Computed values

amorphous InGaZnO₄ (a-InGaZnO₄), Zn atom (neighbours O at 1.94, 1.98 and 2.06 Å; H at 1.72 and 1.74 Å; nearest metal Zn at 2.71 Å; 1.72 Å from the defect) at an O vacancy holding two H (charge +1; as two H on metals; the missing O was bonded to 1 Ga and 3 Zn; nearest metals Zn at 1.8 Å, Zn at 1.9 Å, Zn at 2.6 Å, Ga at 3.1 Å and In at 3.4 Å) | r²SCAN (remark: a learned potential made the glass; the structure isn't a minimum in HSE06; the isotropic part lacks core polarization; this form is never the stable one in HSE06) | isotropic ⁶⁷Zn hyperfine coupling constant: -50.5 MHz | smallest-magnitude principal value of the ⁶⁷Zn hyperfine tensor: -31.8 MHz | principal ⁶⁷Zn hyperfine coupling constant of intermediate magnitude: -56.7 MHz | ⁶⁷Zn HFC tensor principal value of greatest magnitude: -63.2 MHz